Simulation summary

## CrB-type NiB (010)/orthorhombic CaNb2O4 (100) contact
r2SCAN+rVV10 with HSE06 band edges results
remark: this method failed a lab check: a barrier's change between two metals on one substrate
n-type barrier height: 1.57 eV
p-type barrier height: 0.518 eV

## fcc Au (100)/L-Mg2NF (001) contact
r2SCAN+rVV10 with HSE06 band edges results
remark: this method failed a lab check: a barrier's change between two metals on one substrate
n-type barrier height: 2.25 eV
p-type barrier height: 1.42 eV

## tetragonal TiSb2 (101)/perovskite CaSnO3 (100) contact
r2SCAN+rVV10 with HSE06 band edges results
remark: this method failed a lab check: a barrier's change between two metals on one substrate
n-type barrier height: 0.312 eV
p-type barrier height: 3.90 eV

## tetragonal SrNb4O6 (001)/cubic C (100) contact
r2SCAN+rVV10 with HSE06 band edges results
remark: this method failed a lab check: a barrier's change between two metals on one substrate
n-type barrier height: 4.26 eV
p-type barrier height: 1.05 eV

## Fm-3m Au(111) on P212121 As2O5(101)
r2SCAN+rVV10 with HSE06 band edges results
remark: this method failed a lab check: a barrier's change between two metals on one substrate
n-type barrier height: 0.970 eV
p-type barrier height: 2.82 eV

## ML GeS contacted by Al (100)
r2SCAN+rVV10 with HSE06 band edges results
remark: this method failed a lab check: a barrier's change between two contacts, against spectra
n-type barrier height: 0.880 eV
p-type barrier height: 1.52 eV

## Fd-3m Bi2Ir2O7(100) on Ia-3 In2O3(100)
r2SCAN+rVV10 with HSE06 band edges results
remark: this method failed a lab check: a barrier's change between two metals on one substrate
n-type barrier height: -0.0496 eV
p-type barrier height: 2.65 eV

## fcc Pd (111)/orthorhombic Si2N2O (100) contact
r2SCAN+rVV10 with HSE06 band edges results
remark: this method failed a lab check: a barrier's change between two metals on one substrate
n-type barrier height: 4.19 eV
p-type barrier height: 2.46 eV

## fcc Cu (111)/hexagonal ZnO (0001)A contact
r2SCAN+rVV10 with HSE06 band edges results
remark: this method failed a lab check: a barrier's change between two metals on one substrate
n-type barrier height: 0.432 eV
p-type barrier height: 2.09 eV
expt.: Cu on ZnO: Schottky barrier for electrons 0.45 eV (300 K, n-type, highest reported value)

## cubic ScSe (100)/cubic TiNiSn (100) contact
r2SCAN+rVV10 with HSE06 band edges results
remark: this method failed a lab check: a barrier's change between two metals on one substrate
n-type barrier height: -0.0276 eV
p-type barrier height: 0.623 eV

## cubic Nb3Ge (100)/hexagonal BeO (10-10) contact
r2SCAN+rVV10 with HSE06 band edges results
remark: this method failed a lab check: a barrier's change between two metals on one substrate
n-type barrier height: 4.84 eV
p-type barrier height: 4.76 eV

## Pmmn Ag3Sn(100) on R-3m Sr2NI(11-20)
r2SCAN+rVV10 with HSE06 band edges results
remark: this method failed a lab check: a barrier's change between two metals on one substrate
n-type barrier height: 1.45 eV
p-type barrier height: 1.35 eV